First-principles data

Crystal, Symmetry, Case, Theory, Strain energy E_s [meV per atom], Mean in-plane stress σ_∥ (positive = tensile) [GPa]
Te2SeSO8, Cm, (010) in-plane biaxial strain of +3%, GGA-PBEsol, 4.218, 1.356